Computed values

According to r²SCAN + SOC, mobile holes (h⁺) in chalcopyrite In<sub>0.5</sub>Ga<sub>0.5</sub>P has a maximum S²σ/τ at 300 K of 14 ×10¹⁰ W/(m K² s), a maximum S²σ/τ at 600 K of 41 ×10¹⁰ W/(m K² s) and a maximum S²σ/τ at 900 K of 75 ×10¹⁰ W/(m K² s). According to HSE06 + SOC, mobile holes (h⁺) in rhombohedral AgAsSe<sub>2</sub> (R-3m) has a maximum S²σ/τ at 300 K of 64 ×10¹⁰ W/(m K² s), a maximum S²σ/τ at 600 K of 150 ×10¹⁰ W/(m K² s) and a maximum S²σ/τ at 900 K of 220 ×10¹⁰ W/(m K² s). According to HSE06 + SOC, holes in CaSb2O4 (C2/m) has a maximum S²σ/τ at 300 K of 6.8 ×10¹⁰ W/(m K² s), a maximum S²σ/τ at 600 K of 16 ×10¹⁰ W/(m K² s) and a maximum S²σ/τ at 900 K of 29 ×10¹⁰ W/(m K² s). At the HSE06 + SOC level, free carriers (electrons) in orthorhombic CuSi<sub>2</sub>P<sub>3</sub> (Imm2) shows a largest ratio of power factor to scattering time at 300 K with a thermopower of at least 100 μV/K in magnitude of 8.0 ×10¹⁰ W/(m K² s) and a largest ratio of power factor to scattering time at 600 K with a thermopower of at least 100 μV/K in magnitude of 36 ×10¹⁰ W/(m K² s).